Simulation summary

DD-RSH-CAM predicts that Hf₂GeN₄ (space group No. 122) (+2.4% uniaxial strain along [001], other dimensions held) has a calculated electronic band gap of 3.23 eV. HSE06 hybrid DFT gives BaPtO₃ (space group No. 63) a calculated electronic band gap of 2.49 eV. PBEsol+D3(BJ) predicts that MgZn₂CdS₂Se₂ (space group No. 6) has a calculated electronic band gap of 1.50 eV. HSE06 hybrid DFT predicts that TbNbSi (space group No. 129) has a calculated electronic band gap of 0.00 eV. HSE06 hybrid DFT gives LiAgIn₂S₄ (space group No. 82) a calculated electronic band gap of 2.37 eV. HISS gives MoCuZn2 (space group P4/mmm) a calculated electronic band gap of 0.00 eV. r2SCAN meta-GGA gives Mg6SSe2Te3 (space group Pm) (+1.2% biaxial strain in the (100) plane) a calculated electronic band gap of 2.58 eV. GW (G₀W₀@r2SCAN) predicts that K2HfCl2I4 (space group C2/m) (+1.2% uniaxial strain along [001]) has a calculated electronic band gap of 4.37 eV. HSE06 hybrid DFT gives YAgSe2 (space group C2/m) (-0.5% biaxial strain in the (010) plane) a calculated electronic band gap of 2.60 eV. HSE06+D3(BJ) predicts that TaF₄ (space group No. 139) (-3% biaxial strain in the (001) plane, other dimensions held) has a calculated electronic band gap of 0.00 eV. DFT-LDA gives MnPt₈ (space group No. 139) (+6.75% shear strain between [100] and [001]) a calculated electronic band gap of 0.00 eV. HISS+SOC gives Cd₂Y (space group No. 227) (on the lattice of Mg2Y) a calculated electronic band gap of 0.00 eV. HSE06 hybrid DFT gives Nb2ZnC (space group P63/mmc) a calculated electronic band gap of 0.00 eV. r2SCAN0 predicts that YRhTe (space group No. 216) (-2.4% biaxial strain in the (111) plane) has a calculated electronic band gap of 1.63 eV. HSE06 hybrid DFT predicts that Ti2WNbRu4 (space group P4/mmm) has a calculated electronic band gap of 0.00 eV. r2SCAN meta-GGA predicts that InSb (space group No. 136) (remark: doubtful: so small a gap may close between the k-points) has a calculated electronic band gap of 0.09 eV. Measurements on InSb (cubic, F-43m) find a band gap of 0.18 eV (300 K).